First-principles data

[PET-OMat-S (machine-learned potential)] Ni3 Ta1 [No. 223], neutral Ta on the Ni site (TaNi), supercell of 32 atoms, under nickel-rich conditions: defect formation energy = 3.0 eV
[DFT-HSE06] Hf1 Si1 W1 [No. 62], neutral Si vacancy defect (VSi), supercell size: 24 atoms: density of states within about 0.4 eV of the Fermi level = 0.326 states/eV per atom
[MS-B86bl] (100)-oriented Cu1 Hf1 Pt2 surface [No. 139], 7.9 Å thick layer: calculated band gap = 0.0 eV
[DFT-r2SCAN] Si4 Ta1 W1 [No. 12], neutral Ta vacancy defect (VTa), supercell size: 36 atoms, reference: pure elements: defect formation energy = 4.5 eV
[DFT-r2SCAN] As2 Ga8 P3 Sb3 [No. 156], neutral Ga on the Sb site (GaSb) (site 3 of 3), supercell size: 48 atoms: calculated gap between filled and empty levels = 0.000 eV
[DFT-PBEsol] Au1 Fe4 Ta1 [No. 216], Zn on the Au site (ZnAu), substitution level 1/4: density of states within about 0.4 eV of the Fermi level = 0.773 states/eV per atom, spin polarisation near the Fermi level = -15.88 %, net spin moment of the cell = 24.44 μB, largest spin moment on one atom = 1.730 μB
[DFT-HSE06] (001)-oriented P2 Ru4 Y1 surface [No. 136], 5.6 Å thick layer: density of states within about 0.2 eV of the Fermi level = 0.654 states/eV per atom
[r2SCAN+D3(BJ)] Pt2 S1 Se5 Sn1 [No. 8]: volume = 23 Å³/atom
[DFT-r2SCAN] (100)-oriented Hf1 Pt2 Si2 surface [No. 139], 3.9 Å thick layer: density of states within about 0.2 eV of the Fermi level = 0.368 states/eV per atom
[SevenNet-0 (machine-learned potential)] Co6 Fe3 Lu1 Y2 [No. 166]: elastic constant C44 = 28.44 GPa, highest zone-centre vibration of the computed cell = 255.0 cm⁻¹, Poisson's ratio (Hill average) = 0.352, longitudinal speed of sound in a polycrystal = 4.095 km/s, transverse speed of sound in a polycrystal = 1.959 km/s, elastic Debye temperature = 268.4 K
[OFR2] Ge3 Mo4 Si5 [No. 99], Ta on the Mo site (TaMo) (site 4 of 4), substitution level 1/16: density of states within about 0.4 eV of the Fermi level = 0.195 states/eV per atom
[DFT (LDA)] Ag3 F8 V1 [No. 21], neutral interstitial F (F_{i}), supercell size: 36 atoms, reference: pure elements (remark: doubtful: it includes the strain energy of another functional's geometry): defect formation energy = -2.2 eV